formula  space group  case  method  remark  result
tetragonal Ti3Ir2Pt  P4/mmm  -  HSE06  -  formation energy -1.0 eV atom⁻¹
tetragonal Ti2Si  I4/mcm  -  PET-MAD-S 1.6 (machine-learned potential)  -  formation energy -0.7 eV atom⁻¹
Ba2ZnSeO6  Fm-3m  +1.2% biaxial strain in the (001) plane  vdW-DF3-opt1  without LO-TO splitting  highest phonon wavenumber at q = 0 (without LO–TO splitting) 590 cm^-1
omega-Nb  P6/mmm  -  LDA  -  density of electronic states g(E) within roughly 0.2 eV on either side of the Fermi level 0.890 states/eV per atom; mean Fermi velocity ⟨vF⟩ 4.589 10⁵ m/s
tetragonal Sr4TeSe3  P4/mmm  -  r2SCAN+D3(BJ)  without LO-TO splitting  highest phonon wavenumber at q = 0 (without LO–TO splitting) 167 cm^-1
antiperovskite Sr3SnO  Pm-3m  -  SCAN  -  volume per atom 27 Å^3/atom
Ba2InAuAs2  P-6m2  -  r2SCAN+SOC  -  density of electronic states g(E) within roughly 0.2 eV on either side of the Fermi level 0.532 states/eV per atom
Cs2Y2S3Te  P3m1  -4.5% biaxial strain in the (0001) plane  r2SCAN  -  calculated direct band gap 1.449 eV